Within LAK on r²SCAN geometries, a Ga atom (bonded to 4 O; 3.77 Å from the defect) at an O vacancy (charge +2; the missing O was bonded to 3 Ga; nearest metals Ga at 1.7 Å, Ga at 2.1 Å, Ga at 2.2 Å, Ga at 2.5 Å and Ga at 3.3 Å) in amorphous InGaO_x (In/Ga = 1/5) (remark: such values missed their lab check; a learned potential made the glass) is found to have a ⁷¹Ga quadrupolar coupling constant C_Q of -12.3 MHz.

Within LAK on r²SCAN geometries, a Ga atom (bonded to 4 O at 1.83 to 1.85 Å) in amorphous mixed oxide of indium, gallium and zinc in the atomic proportions 1:4:1 (defect-free, melt-quenched sample 7) (remark: such values missed their lab check; a learned potential made the glass) is found to have a ⁷¹Ga quadrupolar coupling constant C_Q of 16.1 MHz.

A Ga atom (bonded to 4 O; 3.79 Å from the defect) at an O vacancy holding one H (charge -1; as H on metal; the missing O was bonded to 3 Ga; nearest metals Ga at 1.2 Å, Ga at 1.8 Å, Ga at 2.8 Å, Ga at 2.9 Å and Zn at 3.5 Å) in amorphous GaZnO_x (Ga/Zn = 2/1) was studied in HSE06 on r²SCAN geometries (remark: such values missed their lab check; a learned potential made the glass; metals trap two of the electrons), where its ⁷¹Ga quadrupolar coupling constant C_Q equals -27.2 MHz.

A Ga atom (bonded to 5 O at 1.83 to 2.04 Å) in amorphous In-Ga oxide (In:Ga = 1:2) (defect-free, quenched sample 3) was studied in r²SCAN with semicore states (remark: such values missed their lab check; a learned potential made the glass), where its ⁷¹Ga quadrupolar coupling constant C_Q equals -20.7 MHz.

A Ga atom (bonded to 4 O; 2.57 Å from the defect) at interstitial H (charge +1; as a hydroxyl; nearest metals Ga at 2.4 Å, Ga at 2.4 Å, Ga at 2.5 Å, Ga at 2.5 Å and Ga at 2.6 Å) in amorphous Ga2O3 was studied in r2SCAN (remark: such values missed their lab check; a learned potential made the glass), where its ⁷¹Ga quadrupolar coupling constant C_Q equals 13.2 MHz and its ηQ equals 0.80.

A Ga atom (bonded to 4 O at 1.80 to 1.89 Å) (the highest in coupling of 3 such) in amorphous GaZnO_x (Ga/Zn = 5/1) (defect-free, melt-quenched sample 7) was studied in LAK on r²SCAN geometries (remark: such values missed their lab check; a learned potential made the glass), where its ⁷¹Ga quadrupolar coupling constant C_Q equals 30.1 MHz.